| compound | space group | case | method | remark | highest Γ-point phonon frequency [cm⁻¹] |
|---|---|---|---|---|---|
| cubic CuLaYZn | No. 216 | using the LaYAgZn cell parameters | PBEsol+SOC | without LO-TO splitting | 123 |
| Ruddlesden–Popper O$_{10}$Sr$_{4}$Ti$_{3}$ | - | (001) biaxial strain, ε = +1% | r²SCAN+D3(BJ) | without LO-TO splitting | 760 |
| monoclinic As$_{3}$In$_{5}$P$_{2}$ | No. 8 | - | GFN1-xTB (tight binding) | without LO-TO splitting | 337 |
| monoclinic BrHIK | No. 6 | - | PET-MAD-S 1.6 (machine-learned potential) | without LO-TO splitting | 1747 |